Calculated properties

Compound & Case & Theory & Remark & Result \\
\hline
loss of one H atom from adsorbed N(CH3)2 to the Al/Ru-terminated RuAl(110) surface, leaving CH3NCH2* and H* & - & harmonic transition-state theory on rev-vdW-DF2 & this method missed its lab check on barriers & log10 k_f(200 °C) in s⁻¹ 10.9; log10 k_f(300 °C) in s⁻¹ 11.3; log10 k_f(400 °C) in s⁻¹ 11.5; log10 of the backward rate constant in site⁻¹ s⁻¹ at 300 °C and unit coverages 4.0 \\
SiCl4* → SiCl3* + Cl* step on Si-terminated TaSi2(10-12) at a N(CH3)2 precoverage of 3.9 nm⁻² & 1.53 nm² cell & harmonic transition-state theory on rev-vdW-DF2 & this method missed its lab check on clean surfaces' barriers; the barrier may be too low, as DFT didn't follow the whole path; may be too fast, as any rise to the separated fragments isn't counted & log10 k_f(200 °C) in s⁻¹ 1.0; log10 k_f(300 °C) in s⁻¹ 3.2; log10 k_f(400 °C) in s⁻¹ 4.7; log10 of the reactive uptake coefficient at 300 °C, excluding site blocking by the layer -9.6 \\